Simulation summary

r²SCAN+rVV10 gives a shorted capacitor of polar (Pca21) Hf0.5Zr0.5O2 (001) between Hf(0001) electrodes (8 cation planes thick, ordered alloy, hcp Hf strained to fit the film, abrupt single-domain model, polarization counted from cubic fluorite, at the interface that the polarization points away from) (remark: not checked against measurements; the electrode is strained by up to 5.1%) an areal density of O(film)–Hf(electrode) contacts of 22.7 per nm², a min. contact length (film O to electrode Hf) of 2.15 Å, an average O–Hf contact length (O in the film, Hf in the electrode) of 2.24 Å, an areal number density of hafnium–hafnium contacts between film and electrode of 12.6 per nm², a minimum Hf–Hf contact distance across the film/electrode interface of 3.07 Å and an average hafnium–hafnium contact distance between the film and the electrode of 3.50 Å.